According to r2SCAN, Ba2OsBiO6 [R-3, No. 148] (+1.5% [1-100] uniaxial strain) (remark: not the ground state) has a lowest q = 0 optical phonon frequency ν_opt (minus sign if imaginary) of 56.73 cm⁻¹.
At the HSE06 level, PdNiSn4 [P4/mmm, No. 123] shows a lowest q = 0 optical phonon frequency ν_opt (minus sign if imaginary) of 72.67 cm⁻¹.
According to PBEsol, Al5N2P2As [Imm2, No. 44] has a lowest q = 0 optical phonon frequency ν_opt (minus sign if imaginary) of 82.50 cm⁻¹, an average electronic part of the relative permittivity of 8.175 and a direction-averaged n(0) of 2.859.
At the MACE-MPA-0 (machine-learned potential) level, Na2GeMoN4 [I-4, No. 82] shows a lowest q = 0 optical phonon frequency ν_opt (minus sign if imaginary) of 127.0 cm⁻¹.